Calculated properties

transition-state theory on r2SCAN+rVV10 predicts that the reaction N-H* + Ti(OMe)4 → N-Ti(OMe)3* + MeOH (first ligand exchange) on β-Si3N4(0001) functionalized with 6.0 NH2 and 6.0 NH per square nanometer (1.50 nm² cell) (remark: this method missed its lab check on barriers; the products lie above the transition state) has a base-10 logarithm of the forward reaction rate constant (s⁻¹) from the adsorbed complex at 100 °C of 5.4, a base-10 logarithm of the forward reaction rate constant (s⁻¹) from the adsorbed complex at 200 °C of 7.1, a base-10 logarithm of the forward reaction rate constant (s⁻¹) from the adsorbed complex at 300 °C of 8.2 and a base-10 logarithm of the forward reaction rate constant (s⁻¹) from the adsorbed complex at 400 °C of 8.9.

transition-state theory on ωB97M-V//r2SCAN+rVV10 predicts that the etch step (*O)2SiF2 + F(g) → (*O)SiF3 + *O• (F• breaking the Si-O back bond, from the Si side; once the site has reacted with 1 HF) on F-covered α-cristobalite SiO2(101), 4.9 F per nm² (1.63 nm² cell) (remark: r2SCAN+rVV10 missed its lab check on barriers; a barrierless path may exist; semilocal DFT tends to lower or remove radicals' barriers) has a log10 of the surface reaction rate constant in s⁻¹ at 25 °C, from the adsorbed state of 9.5.

transition-state theory on HSE06-D3(BJ)//r2SCAN+rVV10 predicts that the etch step (*Si)2SiI2 → the surface without it + SiI2(g) (SiI2 leaving; once the site has reacted with 1 HI) on Si(111) with a single hydrogen atom chemisorbed on each first-layer silicon atom (1.15 nm² cell) (remark: r2SCAN+rVV10 missed its lab check on barriers; the products lie above the transition state; the saddle may be that of another motion) has a log10(k/s⁻¹) for barrier crossing at 25 °C of -27.8, a log10(k/s⁻¹) for barrier crossing at 250 °C of -9.9 and a log10(k/s⁻¹) for barrier crossing at 600 °C of -0.3.

transition-state theory on HSE06-D3(BJ)//r2SCAN+rVV10 gives the reaction GeH3C4H9(g) → GeH2C4H9* + H* (dissociative adsorption) at neighbouring atoms of two dimers in one row (bare Ge and bare Ge) on clean Ge(001)-2×1 (2.56 nm² cell) (remark: r2SCAN+rVV10 missed its lab check on barriers; a state with two lone dangling bonds may have a lower, spin-polarized form) a log10 of the surface reaction rate constant in s⁻¹, starting from the adsorbed state, at 300 °C of 6.7, a log10 of the surface reaction rate constant in s⁻¹, starting from the adsorbed state, at 400 °C of 7.5 and a log10 of the surface reaction rate constant in s⁻¹, starting from the adsorbed state, at 500 °C of 8.1.

transition-state theory on rev-vdW-DF2//r2SCAN+rVV10 gives the reaction Cl* + H* → HCl(g) (recombinative desorption) at the two atoms of one dimer (Ga-Cl and As-H) on otherwise clean GaAs(001) with the c(4×4)α reconstruction (the dimer is the middle one of its block, 1.28 nm² cell) (remark: r2SCAN+rVV10 missed its lab check on barriers) a log10 of the rate constant in s⁻¹ at 400 °C of 6.2, a log10 of the rate constant in s⁻¹ at 550 °C of 7.4 and a log10 of the rate constant in s⁻¹ at 700 °C of 8.3.

transition-state theory on HSE06-D3(BJ)//r2SCAN+rVV10 predicts that the reaction AlCl3(g) → AlCl2* + Cl* (dissociative adsorption; AlCl2 goes to the In atom and Cl to the N atom) at two bonded surface atoms (bare In and bare N) on adsorbate-free InN(11-20) (1.40 nm² cell) (remark: r2SCAN+rVV10 missed its lab check on barriers; a lower path may exist) has a log10 of the surface reaction rate constant in s⁻¹, starting from the adsorbed state, at 400 °C of -12.8, a log10 of the surface reaction rate constant in s⁻¹, starting from the adsorbed state, at 550 °C of -7.8 and a log10 of the surface reaction rate constant in s⁻¹, starting from the adsorbed state, at 700 °C of -4.4.

transition-state theory on r2SCAN+rVV10 gives the reaction N2H4 → NHNH2* + H* (dissociative adsorption) on clean Pt(111) (1.07 nm² cell) (remark: this method missed its lab check on barriers; its electronic state is in doubt) a log10 of the surface reaction rate constant in s⁻¹, starting from the adsorbed state, at 100 °C of 2.8, a log10 of the surface reaction rate constant in s⁻¹, starting from the adsorbed state, at 200 °C of 4.7, a log10 of the surface reaction rate constant in s⁻¹, starting from the adsorbed state, at 300 °C of 5.9 and a log10 of the surface reaction rate constant in s⁻¹, starting from the adsorbed state, at 400 °C of 6.8.

transition-state theory on rev-vdW-DF2//r2SCAN+rVV10 gives the reaction BH2* → BH* + H* (decomposition of an adsorbed fragment; the group's H moves to a surface Si atom that is three or more bonds from its site, and its B atom bonds to a surface Si atom that is two bonds from its site) at the two atoms of one dimer (Si-BH2 and Si-H) on otherwise adsorbate-free Si0.5Ge0.5(001) 2×1 surface, epitaxially strained to Si (−2.0%) (2.36 nm² cell) (remark: r2SCAN+rVV10 missed its lab check on barriers; a state with two lone dangling bonds may have a lower, spin-polarized form; one random arrangement of the alloy; the surface rearranged as it relaxed) a log10 of the rate constant in s⁻¹ at 400 °C of -0.7 and a log10 of the rate constant in s⁻¹ at 600 °C of 2.6.

transition-state theory on r2SCAN+rVV10 predicts that the etch step *Zn + *OH + HF(g) + H2O(g) → *Zn-F + H2O(g) + H2O(g) (HF turning OH into H2O, with H2O as the proton's relay) on hydroxylated wurtzite ZnO(10-10), with 3.0 terminal OH, 3.0 bridging OH and 3.0 H2O per nm² (1.34 nm² cell) (remark: not checked against measurements; the products lie above the transition state) has a log10 k (k in s⁻¹, reaction from the adsorbed state, 25 °C) of 10.3, a log10 k (k in s⁻¹, reaction from the adsorbed state, 250 °C) of 11.5 and a log10 k (k in s⁻¹, reaction from the adsorbed state, 600 °C) of 12.2.

transition-state theory on r2SCAN+rVV10 predicts that the reaction H(g) + CH3* → CH4(g) (abstraction by a radical) at a surface Si atom on otherwise H-covered cubic SiC(001)-2×1 (3C polytype) (a neighbouring Si bears H, 1.52 nm² cell) (remark: this method missed its lab check on barriers; a higher saddle may lie on the way; the surface has already gained unpaired spins) has a log10 of the surface reaction rate constant in s⁻¹, starting from the adsorbed state, at 1100 °C of 9.2, a log10 of the surface reaction rate constant in s⁻¹, starting from the adsorbed state, at 1350 °C of 10.0 and a log10 of the surface reaction rate constant in s⁻¹, starting from the adsorbed state, at 1600 °C of 10.6.

transition-state theory on HSE06-D3(BJ)//r2SCAN+rVV10 gives the reaction Ga(CH3)2* → GaCH3* + CH3* (decomposition of an adsorbed fragment; the group's CH3 moves to a surface Ga atom that is three or more bonds from its site, and its Ga atom bonds to a surface Sb atom that is two bonds from its site) at two bonded surface atoms (Ga-CH3 and Sb-Ga(CH3)2) on otherwise clean (110)-oriented GaSb surface (1.58 nm² cell) (remark: r2SCAN+rVV10 missed its lab check on barriers; a lower path may exist) a log10 kIS→TS (k in s⁻¹, IS = start of the path) at 400 °C of 5.1, a log10 kIS→TS (k in s⁻¹, IS = start of the path) at 550 °C of 6.4 and a log10 kIS→TS (k in s⁻¹, IS = start of the path) at 700 °C of 7.4.

transition-state theory on rev-vdW-DF2//r2SCAN+rVV10 gives the reaction O-SnBr3* + H2O → O-SnBr2(OH)* + HBr (co-reactant's ligand exchange; following O-H* + SnBr4 → O-SnBr3* + HBr; the grafted Sn is bonded to one O and one OH of the surface) on hydroxylated rutile SnO2(110), with 4.7 terminal OH and 4.7 bridging OH per nm² (1.29 nm² cell) (remark: r2SCAN+rVV10 missed its lab check on barriers; sensitive to the slab's thickness; the products lie above the transition state) a log10 of the surface reaction rate constant in s⁻¹, starting from the adsorbed state, at 300 °C of 5.4 and a log10 of the surface reaction rate constant in s⁻¹, starting from the adsorbed state, at 400 °C of 6.5.

transition-state theory on HSE06-D3(BJ)//r2SCAN+rVV10 predicts that the etch step *Mg + *OH + HCl(g) + H2O(g) → *Mg-Cl + H2O(g) + H2O(g) (HCl turning OH into H2O, with H2O as the proton's relay) on hydroxylated MgO(111) with 13.1 μ-OH per nm² (0.91 nm² cell) (remark: not checked against measurements; a higher saddle may lie on the way; a lower path may exist; the products lie above the transition state; the saddle covers only a later part of the step; the saddle may be that of another motion) has a log₁₀(k / 1 s⁻¹), barrier crossing from an intermediate, T = 25 °C of -1.9, a log₁₀(k / 1 s⁻¹), barrier crossing from an intermediate, T = 250 °C of 4.6 and a log₁₀(k / 1 s⁻¹), barrier crossing from an intermediate, T = 600 °C of 8.1.

transition-state theory on HSE06-D3(BJ)//r2SCAN+rVV10 predicts that the reaction O-H* + BCl3 → O-BCl2* + HCl (first ligand exchange) on hydroxylated monoclinic-phase HfO2(001) at 7.6 bridging OH per nm² (1.06 nm² cell) (remark: r2SCAN+rVV10 missed its lab check on barriers; a higher saddle may lie on the way; a lower path may exist) has a base-10 logarithm of the forward reaction rate constant (s⁻¹) from the adsorbed complex at 100 °C of -1.2, a base-10 logarithm of the forward reaction rate constant (s⁻¹) from the adsorbed complex at 200 °C of 1.9, a base-10 logarithm of the forward reaction rate constant (s⁻¹) from the adsorbed complex at 300 °C of 4.0 and a base-10 logarithm of the forward reaction rate constant (s⁻¹) from the adsorbed complex at 400 °C of 5.4.

transition-state theory on HSE06-D3(BJ)//r2SCAN+rVV10 predicts that the ligand transfer F* + AlH(CH3)2 → H* + AlF(CH3)2, which hands H to a top Al atom (originally bonded to 6 F) on α-AlF3(01-12) at its sixfold site (1.92 nm² cell) (remark: r2SCAN+rVV10 missed its lab check on barriers; a higher saddle may lie on the way; a lower path may exist; the products lie above the transition state) has a common logarithm of k in s⁻¹ from the starting state of the path, 150 °C of 0.9, a common logarithm of k in s⁻¹ from the starting state of the path, 250 °C of 3.3 and a common logarithm of k in s⁻¹ from the starting state of the path, 350 °C of 4.9.

transition-state theory on r2SCAN+rVV10 predicts that the reaction O-H* + InMe2(dmp) → O-InMe(dmp)* + CH4 (first ligand exchange; dmp = 3-dimethylaminopropyl) on hydroxylated bixbyite In2O3(111) with 3.4×10¹⁴ cm⁻² bridging OH groups (1.78 nm² cell) (remark: this method missed its lab check on barriers; a higher saddle may lie on the way) has a log10 of the surface reaction rate constant in s⁻¹, starting from the adsorbed state, at 100 °C of 4.0, a log10 of the surface reaction rate constant in s⁻¹, starting from the adsorbed state, at 200 °C of 5.8, a log10 of the surface reaction rate constant in s⁻¹, starting from the adsorbed state, at 300 °C of 7.0 and a log10 of the surface reaction rate constant in s⁻¹, starting from the adsorbed state, at 400 °C of 7.8.

transition-state theory on ωB97M-V//r2SCAN+rVV10 predicts that the reaction O-H* + AlCl3 → O-AlCl2* + HCl (first ligand exchange) on m-ZrO2(001) surface hydroxylated with 7.5 bridge-bonded OH per nm² (1.07 nm² cell) (remark: r2SCAN+rVV10 missed its lab check on barriers; a higher saddle may lie on the way; a lower path may exist) has a log10 of the surface reaction rate constant in s⁻¹, starting from the adsorbed state, at 100 °C of 1.2, a log10 of the surface reaction rate constant in s⁻¹, starting from the adsorbed state, at 200 °C of 3.9, a log10 of the surface reaction rate constant in s⁻¹, starting from the adsorbed state, at 300 °C of 5.7 and a log10 of the surface reaction rate constant in s⁻¹, starting from the adsorbed state, at 400 °C of 7.0.

transition-state theory on HSE06-D3(BJ)//r2SCAN+rVV10 predicts that the reaction OH* + N2H4 → NHNH2* + H2O (surface group's replacement) on hydroxylated anatase TiO2(001) with 4.7×10¹⁴ cm⁻² terminal OH groups (1.28 nm² cell) (remark: not checked against measurements; a barrierless path may exist; the products lie above the transition state) has a log10 of the surface reaction rate constant in s⁻¹, starting from the adsorbed state, at 300 °C of 7.5 and a log10 of the surface reaction rate constant in s⁻¹, starting from the adsorbed state, at 400 °C of 8.3.

transition-state theory on r2SCAN+rVV10 predicts that the reaction SiH(NMe2)3 → SiH(NMe2)2* + NMe2* (dissociative adsorption) on bare α-Al2O3(0001) (1.37 nm² cell) (remark: this method missed its lab check on barriers) has a base-10 logarithm of the forward reaction rate constant (s⁻¹) from the adsorbed complex at 100 °C of 5.5, a base-10 logarithm of the forward reaction rate constant (s⁻¹) from the adsorbed complex at 200 °C of 7.0, a base-10 logarithm of the forward reaction rate constant (s⁻¹) from the adsorbed complex at 300 °C of 8.0 and a base-10 logarithm of the forward reaction rate constant (s⁻¹) from the adsorbed complex at 400 °C of 8.7.

transition-state theory on rev-vdW-DF2//r2SCAN+rVV10 predicts that the reaction MoCl4* → MoCl3* + Cl* (further dissociation; following MoCl5 → MoCl4* + Cl*; the grafted Mo is bonded to four Ta of the surface) on clean Ta(110) (1.23 nm² cell) (remark: not checked against measurements; a lower path may exist; the starting surface has a lower form) has a log10 of the rate constant in s⁻¹ at 100 °C of 11.7, a log10 of the rate constant in s⁻¹ at 200 °C of 12.0, a log10 of the rate constant in s⁻¹ at 300 °C of 12.1 and a log10 of the rate constant in s⁻¹ at 400 °C of 12.2.

transition-state theory on r2SCAN+rVV10 predicts that the reaction Te(C2H5)2(g) → TeC2H5* + C2H5* (dissociative adsorption; TeC2H5 goes to the In atom and C2H5 to the P atom) at two bonded surface atoms (bare In and bare P) on clean InP(110) slab (1.47 nm² cell) (remark: this method missed its lab check on barriers) has a base-10 logarithm of the forward reaction rate constant (s⁻¹) from the adsorbed complex at 400 °C of -0.1, a base-10 logarithm of the forward reaction rate constant (s⁻¹) from the adsorbed complex at 550 °C of 2.5 and a base-10 logarithm of the forward reaction rate constant (s⁻¹) from the adsorbed complex at 700 °C of 4.3.

transition-state theory on r2SCAN+rVV10 gives the etch step (*O)2Si(OH)2 + H2O(g) + H2O(g) → (*O)Si(OH)3 + *OH + H2O(g) (H2O breaking the Si-O back bond, with a second H2O as the proton's relay; once the site has reacted with 1 H2O) on a-Si2N2O (1.7 NH2 nm⁻², 3.4 OH nm⁻², 3.4 NH nm⁻²) (at the Si that starts bonded to O at 1.61, O at 1.62, O at 1.64 and O at 1.65 Å, whose 1.65 Å bond breaks, 1.18 nm² cell) (remark: this method missed its lab check on barriers; a higher saddle may lie on the way; its edge-sharing tetrahedra may be unusually reactive; one patch of a glass that a learned potential made; one site of one small amorphous model; the reference surface relaxed to a lower form; the surface is metastable, as it has a lower form) a log10 k (k in s⁻¹, reaction from the adsorbed state, 25 °C) of -10.7, a log10 k (k in s⁻¹, reaction from the adsorbed state, 250 °C) of -0.7 and a log10 k (k in s⁻¹, reaction from the adsorbed state, 600 °C) of 4.6.

transition-state theory on ωB97M-V//r2SCAN+rVV10 predicts that the reaction O-H* + Ta(NMe2)5 → O-Ta(NMe2)4* + HNMe2 (first ligand exchange) on hydroxylated (0001) surface of hexagonal La2O3 with 10.0 OH groups per nm² (1.20 nm² cell) (remark: r2SCAN+rVV10 missed its lab check on barriers) has a log10 of the surface reaction rate constant in s⁻¹, starting from the adsorbed state, at 100 °C of 9.4, a log10 of the surface reaction rate constant in s⁻¹, starting from the adsorbed state, at 200 °C of 10.1, a log10 of the surface reaction rate constant in s⁻¹, starting from the adsorbed state, at 300 °C of 10.6 and a log10 of the surface reaction rate constant in s⁻¹, starting from the adsorbed state, at 400 °C of 10.9.

transition-state theory on r2SCAN+rVV10 gives the ligand transfer F* + AlCl(CH3)2 → Cl* + AlF(CH3)2, which hands Cl to a top Hf atom (originally bonded to 6 F; already with 1 Cl in place of as many F) on HfF4(100) (1.52 nm² cell) (remark: this method missed its lab check on barriers; a higher saddle may lie on the way; a lower path may exist; the products lie above the transition state; the saddle may be that of another motion) a log10 of the surface reaction rate constant in s⁻¹ at 150 °C, from the adsorbed state of 3.6, a log10 of the surface reaction rate constant in s⁻¹ at 250 °C, from the adsorbed state of 5.5 and a log10 of the surface reaction rate constant in s⁻¹ at 350 °C, from the adsorbed state of 6.7.

transition-state theory on rev-vdW-DF2//r2SCAN+rVV10 gives the etch step *NbF4 + *F → NbF5(g) (the Nb is an adatom, and takes F from the terrace) on Nb(110) with 0.8 F per nm² on its terrace (1.23 nm² cell) (remark: not checked against measurements; a higher saddle may lie on the way; the products lie above the transition state) a log10 of the rate constant for crossing the barrier (in s⁻¹) at 25 °C of 0.3, a log10 of the rate constant for crossing the barrier (in s⁻¹) at 250 °C of 5.6 and a log10 of the rate constant for crossing the barrier (in s⁻¹) at 600 °C of 8.4.

transition-state theory on RPBE//r2SCAN+rVV10 predicts that the etch step *NH + HBr(g) → Br (on 3 Mo) + *NH-H (HBr splitting its H-Br bond; once the site has reacted with 1 HBr) on β-Mo2N (001), clean surface (1.44 nm² cell) (remark: not checked against measurements; a barrierless path may exist; a higher saddle may lie on the way; a lower path may exist; its electronic state is in doubt; r2SCAN+rVV10's magnetism here may be an artefact; the saddle covers only a later part of the step; the surface is metastable, as it has a lower form) has a common logarithm of k in s⁻¹ from the starting state of the path, 25 °C of -11.2, a common logarithm of k in s⁻¹ from the starting state of the path, 250 °C of -0.8 and a common logarithm of k in s⁻¹ from the starting state of the path, 600 °C of 4.8.

transition-state theory on ωB97M-V//r2SCAN+rVV10 predicts that the reaction H* + H* → H2(g) (recombinative desorption) at two bonded surface atoms (Sc-H and N-H) on otherwise clean (10-10)-oriented GaN surface (1.32 nm² cell) (remark: r2SCAN+rVV10 missed its lab check on barriers) has a log10 of the rate constant in s⁻¹ at 700 °C of 7.0, a log10 of the rate constant in s⁻¹ at 900 °C of 8.0 and a log10 of the rate constant in s⁻¹ at 1100 °C of 8.7.

transition-state theory on rev-vdW-DF2//r2SCAN+rVV10 predicts that the reaction N-H* + AlMe2(OiPr) → N-AlMe(OiPr)* + CH4 (first ligand exchange) on TiN(111), with a full layer of NH in the places of the next N (0.93 nm² cell) (remark: r2SCAN+rVV10 missed its lab check on barriers) has a log10 of the surface reaction rate constant in s⁻¹, starting from the adsorbed state, at 100 °C of 2.9, a log10 of the surface reaction rate constant in s⁻¹, starting from the adsorbed state, at 200 °C of 5.0, a log10 of the surface reaction rate constant in s⁻¹, starting from the adsorbed state, at 300 °C of 6.3 and a log10 of the surface reaction rate constant in s⁻¹, starting from the adsorbed state, at 400 °C of 7.2.

transition-state theory on r2SCAN+rVV10 predicts that the reaction O-H* + O-Ta(NtBu)(NEt2)2* → (O)2Ta(NtBu)(NEt2)* + HNEt2 (later ligand exchange; following O-H* + Ta(NtBu)(NEt2)3 → O-Ta(NtBu)(NEt2)2* + HNEt2; the grafted Ta is bonded to two O of the surface) on amorphous InGaZnO4 with 6.9 OH groups per square nanometer (1.16 nm² cell) (remark: this method missed its lab check on barriers; a higher saddle may lie on the way; a lower path may exist; one patch of a glass that a learned potential made; the products lie above the transition state) has a log10 of the rate constant in s⁻¹ at 100 °C of 0.6, a log10 of the rate constant in s⁻¹ at 200 °C of 3.1, a log10 of the rate constant in s⁻¹ at 300 °C of 4.7 and a log10 of the rate constant in s⁻¹ at 400 °C of 5.8.